According to HSE06 at r²SCAN's lattice, the H-H pair (H_i–H_i) in CuAu-type InGaAs2 (In and Ga in alternate (001) planes (the real alloy is mostly random), charge 0, Cs symmetry, local vibrational mode: the highest of 4, mainly a stretch of H-H) has a harmonic frequency calculated in the 64-atom host supercell with one k-point of 4158 cm^-1.

At the r2SCAN level, Si on Al's site next to Si on Al's site in alpha-Al2O3 (space group R-3c) (charge -2, C3 symmetry, local vibrational mode: the 2nd highest of 2) (remark: its lab check passed, but had no case like this; may lie within the host's longitudinal optical band) shows a harmonic vibrational frequency of 925 cm^-1 and an ω_harm (defect ²⁸Si → ³⁰Si) of 920 cm^-1.

According to r²SCAN+rVV10, the band of the O-H stretch of OH bonded to Hf (one mode per cell) at the reacting site after the step Hf-O-H* + ZnEt2 → Hf-O-ZnEt* + C2H6 (earlier: HfCl4 binds at O-H and loses Cl as HCl, then H2O replaces the grafted group's Cl with OH, releasing HCl (three times)) on α-cristobalite SiO2(101) with 4.9 single silanols per nm² (1.6 nm² cell) (remark: such values missed their lab check in r2SCAN+rVV10; the product may have lower forms) has a harmonic frequency of 3863 cm^-1, a 0→1 transition wavenumber (Morse oscillator estimate) of 3677 cm^-1 and an ω_harm (D in place of H) of 2814 cm^-1.

According to HSE06 at r²SCAN's lattice, the N interstitial (N_i) in GaAs (charge 0, C2v symmetry, local vibrational mode: the highest of 3, mainly a stretch of As-N) has a harmonic frequency calculated in the 64-atom host supercell with one k-point of 780 cm^-1.

At the rev-vdW-DF2 level, the band of the O-H stretch of OH bonded to two Zn (one mode per cell) at the reacting site before the step O-H* + HfCl4 → O-HfCl3* + HCl on amorphous InGaZnO4 slab bearing 6.9 OH per square nanometer of surface (1.2 nm² cell) (remark: such values missed their lab check in r2SCAN+rVV10; one small patch, and a learned potential made the glass) shows a harmonic frequency of 3507 cm^-1.

According to r²SCAN+rVV10, the band of the antisymmetric stretch of H bonded to Mo and Si (mixed with the symmetric stretch of H bonded to Mo and Si; the higher in wavenumber of 2 such; one mode per cell) at the reacting site before the step SiH2Cl* → SiH2* + Cl* (earlier: SiH2Cl2 dissociates at its bond to Cl) on adsorbate-free Mo(110) (1.1 nm² cell) (remark: such values missed their lab check in r2SCAN+rVV10) has a harmonic frequency of 1178 cm^-1 and an ω_harm (D in place of H) of 845 cm^-1.

At the PBEsol at r²SCAN's lattice level, the H-Ta pair (H_i–Ta_Hf) in HfO2 (space group Pca2_1, No. 29) (charge -2, C1 symmetry, local vibrational mode: the 3rd highest of 3) shows a harmonic vibrational frequency of 841 cm^-1.

At the PBEsol at r²SCAN's lattice level, the N-B pair (N_i–B_Al) in AlN (charge +1, Cs symmetry, local vibrational mode: the 2nd highest of 2, mostly of atoms other than the defect's N and B, in a phonon gap) (remark: its lab check passed, but had no case like this; the ground state's spin is unsure) shows a harmonic vibrational frequency of 587 cm^-1.